Formula & Symmetry & System & Theory & Remark & Result \\
\hline
ethyl mercaptan (C2H5SH) on a bare (110)-oriented GaP substrate & - & coverage 0.80 per nm², intact & ωB97M-V//r2SCAN+rVV10 & the same calculation in r2SCAN+rVV10 missed its lab check & adsorption energy (negative if bound) -1.06 eV \\
Si3N4(0001) (β phase, NH2: 6.0 nm⁻², NH: 6.0 nm⁻²) & - & C atom (in a molecule with no bond to the surface; bonded to 3 H and C; one of 6 alike) of intact adsorbed Mo(NtBu)2(NMe2)2, coverage 0.67 per nm² & r2SCAN on r2SCAN+rVV10 geometries & - & Bader charge of C (ground state) 0.02 e; Bader charge of C (with the core hole, counting its charge) -1.08 e; adsorbate's gain of Bader electrons with the core hole (which overstates the charge transfer) 0.05; range of the initial-state C 1s shifts over the like atoms (highest less lowest) 0.08 eV \\
bixbyite-structure In2O3(111) fluorinated to 3.4 F per nm² & - & reaction In* + F* + iPrOH(g) → In(OiPr)* + HF(g) at a top In atom (originally bonded to 3 O and 3 F), 1.78 nm² cell & RPBE//r2SCAN+rVV10 & not checked against measurements & reaction energy of the ligand's uptake 0.42 eV \\
2H-MoS2 & - & Cl(S)-V(Mo) associate, 2H polytype, at the measured lattice, charge -3 & r2SCAN & such values missed their lab check, which had only other elements & initial-state S 2p binding-energy shift from the perfect crystal (mean over 2 atoms 3.5 Å from the defect's centre) -2.15 eV; initial-state S 2p binding-energy shift from the perfect crystal (mean over 2 atoms 4.0 Å from the defect's centre) -0.94 eV; initial-state Mo 3d binding-energy shift from the perfect crystal (mean over 2 atoms 4.1 Å from the defect's centre) -1.19 eV \\
2H-AlN & - & Pd(Al), net spin 2 μB at charge -1 and 1 μB at charge -2 & r2SCAN & - & mass-weighted displacement ΔQ between the charge states (-1/-2) 1.96 amu^½ Å; largest displacement of an atom between the charge states (-1/-2) 0.17 Å \\
cluster of 3 tantalum atoms on hydroxylated monoclinic HfO2(-111) with 2.3 terminal OH per nm² and 2.3 bridging OH per nm² & - & lowest form found, including any reaction with the surface & PBEsol & the same calculation in r2SCAN+rVV10 missed its lab check; it reacts with the surface, and a lower structure may well be missing & energy per atom relative to the bulk metal 2.16 eV; binding energy per atom against free atoms (positive if bound) 6.77 eV \\
N vacancy near the heterointerface of Al0.25Ga0.75N grown pseudomorphically on GaN(0001) & - & 1.0 Å into the Al0.25Ga0.75N from interface 1, the Ga face, (0001), of GaN against Al0.25Ga0.75N, total charge +1, reaction: the N vacancy + H2 → 2 H on its cations & HSE06 + transition-state theory with a kT/h prefactor & one path at one site in one model; not checked against measurements & log10 of the zero-point-corrected reverse rate per second (at 125 °C) -11.2; log10 of the zero-point-corrected reverse rate per second (at 400 °C) -1.1 \\
4H-SiC(0001), with one H on each top Si atom & - & etch step (*C)3Si• + CCl4(g) → (*C)3SiCl + CCl3(g) (the dangling bond taking Cl from CCl4), 0.98 nm² cell & rev-vdW-DF2//r2SCAN+rVV10 & r2SCAN+rVV10 missed its lab check on barriers; no saddle was found; on the hexagonally stacked one of this polytype's two terraces; semilocal DFT tends to lower or remove radicals' barriers & overall barrier (largest rise from any state to a later one, desorption included) 0.27 eV \\
SiO2(0001) (α-quartz) slab with a bare, siloxane-closed surface and 0.7 HF per nm² added & - & recoil ejection of SiF from the surface, kick along the outward normal to the group SiF as a whole, which has 3 Si-O bonds to the surface and whose Si lies 1.52 Å below the highest atom, 1.44 nm² cell at 0 K, one trajectory after a recoil of 23.94 eV & r2SCAN molecular dynamics & - & gain in potential energy (at 5.48 fs) 3.09 eV; gain in potential energy (at 11.2 fs) 8.00 eV; gain in potential energy (at 18.69 fs) 12.24 eV; gain in potential energy (at 27.58 fs) 14.58 eV; gain in potential energy (at 36.5 fs) 15.77 eV; gain in potential energy (at 48.49 fs) 15.80 eV \\
wurtzite GaN & P63mc & Fe on Ga's site next to In on Ga's site, charge 0, spin 5/2, about Cs symmetry, nucleus: Ga with 4 N at 1.94 to 1.95 Å, 3.24 Å from the atom with the most spin, mean of 2 alike & DD-PBE0 on HSE06 geometries & the isotropic part lacks core polarization & isotropic ⁶⁹Ga hyperfine coupling a 6.91 MHz; axial ⁶⁹Ga hyperfine coupling b (A∥ = a + 2b) 0.96 MHz \\
amorphous gallium zinc oxide with an atomic Ga:Zn ratio of 5:1 & - & O atom (neighbours Ga at 1.82 Å (which has 4 O), Ga at 1.95 Å (4 O), Zn at 1.99 Å (4 O)), defect-free, quenched sample 6 & LAK ΔSCF on r2SCAN geometries & not checked against measurements; a learned potential made the glass & core-level O 1s binding-energy shift (relative to its element's mean in the defect-free film) -0.12 eV \\
amorphous InGaZnO4 with 6.9 OH per nm² & - & band of the O-H stretch of hydrogen-bonded OH bonded to Ga and In (one mode per cell) at the reacting site after the step O-H* + O-AlCl2* → (O)2AlCl* + HCl (earlier: AlCl3 monomer binds at O-H and loses Cl as HCl), 1.2 nm² cell & r2SCAN+rVV10 & such values missed their lab check in r2SCAN+rVV10; one small patch, and a learned potential made the glass; other bonds also changed, which the equation doesn't show; the product may have lower forms; rough for a hydrogen-bonded group & anharmonic wavenumber (Morse estimate) 2614 cm-1 \\
theta-Al2O3 & - & Si(Al), charge 0, spin 1/2, on the Al site with 4 O at a mean 1.77 Å, about C1 symmetry, nucleus: O with 1 Si at 1.70 Å and 2 Al at 1.82 to 1.83 Å, 1.7 Å from the atom with the most spin & HSE06 & this charge is never the stable one & principal ¹⁷O hyperfine value (smallest in size) -154 MHz; principal ¹⁷O hyperfine value (middle in size) -156 MHz; principal ¹⁷O hyperfine value (largest in size) -199 MHz; core-polarization part of the isotropic ¹⁷O hyperfine coupling 8.90 MHz \\
non-crystalline Al2O3 layer over a non-crystalline SiO2 underlayer & - & O atom (bonded to 3 Al at 1.75 to 1.88 Å; 4.2 Å from the defect's centre; 5.3 Å into the amorphous Al2O3 from the other interface) at interstitial H (charge +1; 5.1 Å into the amorphous Al2O3 from the interface) in a stack & PBEsol ΔSCF on HSE06 geometries & atoms' shifts narrowly missed their lab check; one small model of the interface; includes a wider rearrangement of the stack & core-level O 1s binding-energy shift (relative to the same atom without the defect) 0.38 eV; initial-state part of the O 1s shift (relative to the same atom without the defect) 0.36 eV; final-state (screening) part of the O 1s shift (relative to the same atom without the defect) 0.02 eV \\
manganese at a Σ3 (112)[1-10] symmetrical tilt grain boundary in face-centered cubic copper & - & substituting for Cu, 1.6 solute atoms per nm² & r2SCAN + Landauer transport & this method missed its lab check on pure metals' clean boundaries; the functionals differ widely on the added resistance; what a magnetic solute adds depends strongly on the functional; may not be converged & specific resistance added to the clean boundary's 0.041 fΩ m²; specific resistance 0.146 fΩ m²; mean electron reflection probability 14.2 %; Landauer conductance per area 0.9674 ×10¹⁵ S/m² \\
gaseous SiEt2Cl & - & name: chlorodiethylsilicon & binary-encounter-Bethe (BEB) theory on Hartree-Fock orbitals with an ωB97M-V threshold & this method missed its lab check & peak total electron-impact ionization cross section 17.3 Å² \\
clean Ru(0001) surface & - & I atom (bonded to Ti, and to 3 Ru of the surface; one of 2 alike) of intact adsorbed TiI4, coverage 0.99 per nm² & r2SCAN ΔSCF on r2SCAN+rVV10 geometries & its lab check passed, but had no case like this; partly dissociated, with a bond stretched by over 18%; at best metastable, as a reacted form is lower & core-level I 3d5/2 binding energy (from the Fermi level, calibrated to one measured line) 620.10 eV \\
Si2H6 on NbSi2(10-12) with Si termination and an Cl precoverage of 9.1 per nm² & - & 1.53 nm² cell & RPBE//rev-vdW-DF2 & the same calculation in rev-vdW-DF2 missed its lab check on clean surfaces; the surface itself rearranges; the layer rearranges into a lower form than its reference; an adsorbed state may be short-lived; it may split as it lands; the layer has a lower arrangement that the search missed; the search may have missed a lower arrangement of the layer; may include a further rebuilding of the surface & adsorption energy (negative if bound) 0.22 eV \\
protonolysis reaction AlH(CH3)(OH)(g) + H2O(g) → AlH(OH)2(g) + CH4(g) & - & - & CCSD(T)//ωB97X-D3(BJ) & the same calculation in ωB97M-V missed its lab check on activation energies & activation enthalpy at 298 K (from separated reactants, singlet path) -3.8 kJ/mol \\
amorphous Ga-Zn oxide (Ga:Zn = 2:1) & - & Zn atom (bonded to 4 O; 3.22 Å from the defect) at interstitial H (charge -1; as a hydroxyl; nearest metals Ga at 2.5 Å, Ga at 2.5 Å, Ga at 2.6 Å, Ga at 3.0 Å and Ga at 3.1 Å) & r2SCAN & such values missed their lab check; a learned potential made the glass; metals trap two of the electrons; includes a lasting rearrangement of the glass & quadrupole coupling C_Q of ⁶⁷Zn -27.4 MHz; field-gradient asymmetry η 0.68 \\
BiSbTe3 & P2/m & Y on Bi's site, an ordered alloy, with the pure elements as reservoirs & HSE06 & an unsure finite-size correction; a hybrid suits this metal reservoir poorly; not checked against measurements & formation energy with Fermi level in mid gap -3.45 eV; most stable charge with Fermi level in mid gap 0.00 e; formation energy with Fermi level at valence band top (charge 0) -3.45 eV \\
VSi2 & #180 & vacancies created by randomly removing Si atoms, 3.2 per 100 lattice sites, or 5% of the Si sites, begun with parallel moments & PBEsol & - & mean size of an atom's magnetic moment 0.00 μB; largest size of an atom's magnetic moment 0.11 μB \\
clean Mo(110) surface & - & band of the symmetric C-H stretch of CH3 bonded to three Mo (one mode per cell) at the reacting site after the step AlMe3 → AlMe2* + Me*, 1.1 nm² cell & rev-vdW-DF2 & not checked against measurements; the product may have lower forms & infrared intensity (per cell, field normal to the surface) 0.4 km/mol \\
amorphous indium gallium oxide with an atomic In:Ga ratio of 2:1 & - & O atom (bonded to 3 In and 1 Ga; 3.54 Å from the defect) at interstitial H (charge -1; as H on metal; nearest metals In at 1.9 Å, In at 1.9 Å, Ga at 2.6 Å, In at 3.2 Å and Ga at 3.3 Å) & LAK on r2SCAN geometries & such values missed their lab check; a learned potential made the glass; usually not the lowest form at this charge; includes a lasting rearrangement of the glass & quadrupole coupling C_Q of ¹⁷O -2.45 MHz \\
bilayer of ZrSSe (Se-Zr-S from the bottom) on ZrSSe (S-Zr-Se from the bottom) in AbC BcA stacking & - & sites lettered from the bottom, anions in capitals & r2SCAN+rVV10 & not checked against measurements & energy relative to AbC AbC stacking 25.43 meV per unit cell; interlayer spacing between the facing atomic planes 3.249 Å; interlayer shear mode of rigid layers 11.7 cm-1; interlayer breathing mode of rigid layers 33.1 cm-1 \\
non-crystalline In–Ga–Zn oxide with [In]:[Ga]:[Zn] = 3:2:1 & - & In atom (bonded to 5 O; to 6 O without the defect; 2.92 Å from the defect) at interstitial H (charge +1; as a hydroxyl; nearest metals Ga at 2.4 Å, Ga at 2.6 Å, Ga at 2.6 Å, In at 2.6 Å and In at 2.9 Å) & LAK on r2SCAN geometries & such values missed their lab check, which had only other elements; a learned potential made the glass & quadrupole coupling C_Q of ¹¹⁵In 211 MHz \\
N3≡Ga• dangling bond near the SiO2/Al0.25Ga0.75N polar-face interfaces & - & 0.6 Å into the Al0.25Ga0.75N from interface 1, the metal face, (0001), of Al0.25Ga0.75N against SiO2, total charge 0, reaction: among the atoms of Ga-H + HF, a step that breaks Ga-H and F-H and forms Al-F and H-H & RPBE & one path at one site in one model; a more direct path may be much lower; an end point may not be fully relaxed; not checked against measurements & energy of the transition state relative to the neutral passivated site alone and HF in the gas 0.15 eV \\
reaction Rh(hfac)(CO)2* → Rh(CO)2* + hfac* on Rh(211) precovered with 10.1 H per nm² & - & 1.78 nm² cell, hfac: hexafluoroacetylacetonate & optB88-vdW//rev-vdW-DF2 & the same calculation in rev-vdW-DF2 missed its lab check on clean surfaces' barriers; the barrier may be far too high, as the path may not begin at the reactant's lowest pose; DFT didn't follow the whole path & activation barrier from the adsorbed reactant 1.04 eV; energy of the transition state relative to the gas-phase reactant -1.73 eV \\
otherwise uncovered (110) surface of InP & - & reaction Cl* + H* → HCl(g) (recombinative desorption) at two bonded surface atoms (In-Cl and P-H), 1.47 nm² cell & r2SCAN+rVV10 & - & Cl-H distance at the transition state (a bond that the reaction forms) 1.57 Å; P-H distance at the transition state (a bond that the reaction breaks) 1.73 Å; In-Cl distance at the transition state (a bond that the reaction breaks) 2.67 Å; lower bound on the transition state's imaginary frequency 610 cm-1 \\
gaseous WCl2 & - & name: tungsten dichloride & G0W0@ωB97X-D3(BJ)//ωB97X-D3(BJ) & not checked against measurements; a ground state's spin is unsure & binding energy of occupied level 1 (counted from the highest, with levels of like energy grouped) 8.1 eV; binding energy of occupied level 2 (counted from the highest, with levels of like energy grouped) 9.3 eV; binding energy of occupied level 3 (counted from the highest, with levels of like energy grouped) 9.5 eV; binding energy of occupied level 4 (counted from the highest, with levels of like energy grouped) 12.1 eV; binding energy of occupied level 5 (counted from the highest, with levels of like energy grouped) 12.3 eV; binding energy of occupied level 6 (counted from the highest, with levels of like energy grouped) 12.9 eV \\
wurtzite ZnO & - & P(O), net spin 1 μB at charge +4 and 0 μB at charge +3 & HSE06 & it has rearranged away from the named sites; one charge is never the lowest (negative U); the same atoms are lower as another defect; an unsure charge correction; one vibration describes it poorly; such values missed their lab check & Huang Rhys factor (charge +4, from the geometry of charge +3) 82; effective phonon energy (charge +4, along the +4/+3 configuration coordinate) 11 meV; Huang Rhys factor (charge +3, from the geometry of charge +4) 55; effective phonon energy (charge +3, along the +4/+3 configuration coordinate) 18 meV; emission width at 0 K (electron capture at charge +4) 0.30 eV \\
single B atom inserted into amorphous TaN & - & mean over cells & r2SCAN & not checked against measurements; the glass itself settled at a site, which makes this unsure; a most stable site has a host atom moved to another place, and a lower one may have been missed; a learned potential made the glass & zero-point correction to the activation energy of diffusion -0.03 eV \\